{"compound": "O6 Sn1 Sr2 Ti1", "space_group": "Fm-3m, #225", "system": "biaxial ε_∥ = +1%, (001) plane", "method": "DFT-PBEsol", "remark": "doubtful", "directionally averaged hole effective mass (harmonic mean) [mₑ]": 1.102}
{"compound": "ScInGa2O6", "space_group": "R3", "system": "+3% shear strain between [1-100] and [11-20]", "method": "DFT-PBE", "remark": "doubtful", "directionally averaged hole effective mass (harmonic mean) [mₑ]": 1.873}
{"compound": "Hf1 O6 Sn1 Sr2", "space_group": "P4/m, #83", "method": "DFT-PBE", "directionally averaged hole effective mass (harmonic mean) [mₑ]": 1.148}
{"compound": "I1 Na1", "space_group": "Fm-3m, #225", "method": "WC", "directionally averaged hole effective mass (harmonic mean) [mₑ]": 0.756}